First-principles data

Crystal & Symmetry & Case & Functional & Remark & Result \\
\hline
ordered Hf₀.₅Zr₀.₅O₂ & Pc, #7 & Ge substitutional on Hf, total spin moment of 1 μB in the +1 charge state and 0 μB in the 0 charge state & DD-r2SCAN & such values missed their lab check & vertical emission energy if radiative (electron capture at charge +1) 3.73 eV \\
AlSb (aluminum antimonide) & F-43m, #216 & struck Al lattice atom, 4-fold coordinated by Sb, 144 atoms in the cell, 0 K, knock-on direction ≈3° from [100] and 53° from an outward bond vector, Sb atom 4.7 Å ahead and 2.0 Å off that line, one run with recoil energy 14.3 eV & r2SCAN molecular dynamics & - & kinetic energy of the struck atom (at 3.35 fs) 13.85 eV; kinetic energy of the struck atom (at 5.62 fs) 13.10 eV; kinetic energy of the struck atom (at 7.97 fs) 12.12 eV; kinetic energy of the struck atom (at 11.68 fs) 10.55 eV; kinetic energy of the struck atom (at 17.02 fs) 9.15 eV; kinetic energy of the struck atom (at 24.03 fs) 9.05 eV \\